We ran r²SCAN on Hf<sub>5</sub>Ge<sub>3</sub>Si<sub>2</sub>O<sub>20</sub> in I-4 and found that its shear modulus of elasticity is 107 GPa and its Young's modulus is 281 GPa.
When LiHf<sub>2</sub>ZrOs<sub>2</sub>Ir<sub>3</sub>Al<sub>2</sub>Si in Imm2 is calculated with r²SCAN, the mean atomic volume is 15.2 Å3/atom.
We ran r²SCAN on a (010)-oriented PdHf<sub>7</sub>O<sub>16</sub> surface in C2/c and found that its surface energy σ is 1.54 J/m^2.
When Zr3Ta6PbSnC7 in P3m1 is calculated with r²SCAN, the E<sub>f</sub> is -0.70 eV per atom.